TiW (Amm2)
functional: PBEsol+SOC
plasma energy (a): 3.5 eV
plasma energy (b): 5.0 eV
plasma energy (c): 3.9 eV

Hf2O(PO4)2 (Cmce), at 600 K
functional: r²SCAN
lattice thermal conductivity (a): 3.9 W/(m K)
lattice thermal conductivity (b): 2.7 W/(m K)
lattice thermal conductivity (c): 2.8 W/(m K)

LaYO2(O2) (Cm, No. 8)
functional: r²SCAN
mean on site force constant (La): 232 N/m
mean on site force constant (Y): 206 N/m
mean on site force constant (O): 167 N/m

BaCaMgAs2 (Cmc21), electrons
functional: HSE06+SOC
highest power factor over relaxation time (with a coefficient of at least 100 microvolt per K, 300 K): 3.6 ×10¹⁰ W/(m K² s)
highest power factor over relaxation time (with a coefficient of at least 100 microvolt per K, 600 K): 11 ×10¹⁰ W/(m K² s)
highest power factor over relaxation time (with a coefficient of at least 100 microvolt per K, 900 K): 27 ×10¹⁰ W/(m K² s)

CaVF5 (C2/c)
functional: r2SCAN+U
rms displacement at 298 K (Ca, a): 0.082 Å
rms displacement at 298 K (Ca, b): 0.088 Å
rms displacement at 298 K (Ca, c): 0.093 Å
rms displacement at 298 K (V, a): 0.076 Å
rms displacement at 298 K (V, b): 0.079 Å
rms displacement at 298 K (V, c): 0.075 Å

sinoite (disilicon dinitride oxide), free carriers (electrons)
functional: PBEsol on HSE06 bands
density of states mass of all valleys at 300 K: 0.46 m_e
effective density of states at 300 K: 0.79 ×10¹⁹ per cm³
modelled Seebeck coefficient at 1e18 per cm3 at 300 K: -340 μV/K
modelled highest power factor at 300 K: 9.2 μW/(cm K²)
electronic permittivity: 3.10
static permittivity: 5.9

CaLaAl3O7 (P21, No. 4)
functional: r²SCAN
elastic constant (C46): 3.6 GPa

SrAs2O6 (P-31m, No. 162), at 600 K
functional: r²SCAN
cubic forces at classical thermal displacements percent of harmonic: 16
four phonon percent of heat carrying phonons scattering: 8
tunnelling percent of conductivity: 7

YAg3Se3 (R-3)
functional: HSE06+SOC
undoped conductivity over relaxation time (900 K): 0.00049 ×10¹⁸ per Ω m s

LaMgPd2P2 (P-3m1, No. 164)
functional: r²SCAN
plasma energy: 3.8 eV
root mean square Fermi speed: 0.52 ×10⁶ m/s
coupling weighted logarithmic mean phonon energy: 8.2 meV
coupling weighted root mean square phonon energy: 15 meV
lambda times mean square phonon energy: 150 meV²
phonon energy below which half of lambda lies: 7.2 meV

Y6PdBr10 (P-1, No. 2), at 600 K
functional: r2SCAN+rVV10
frequency below which heat is carried in 100 nm grains (50%): 24 cm-1
frequency below which heat is carried in 100 nm grains (90%): 117 cm-1

Na3GaF6 (sodium hexafluorogallate) (P21/c, No. 14), free carriers (electrons)
functional: HSE06+SOC
Seebeck coefficient at 900 K (doping 1e+18 per cm³): -562 μV/K
Seebeck coefficient at 900 K (doping 1e+19 per cm³): -365 μV/K
Seebeck coefficient at 900 K (doping 1e+20 per cm³): -179 μV/K